Computed values

| compound | case | method | remark | adsorption energy for molecular (undissociated) adsorption, negative if favorable [eV] |
|---|---|---|---|---|
| amorphous SiO2 with 4.1 OH per nm² | MoCl5 adsorbed on a full inhibitor layer of dichlorodimethylsilane (bound by SiMe2Cl2 + H* → SiC2H6Cl* + HCl; 2.8 per nm²), 1.45 nm² cell | optB88-vdW//r2SCAN+rVV10 | not checked against measurements; one patch of a glass that a learned potential made; the slab has a lower form | -0.69 |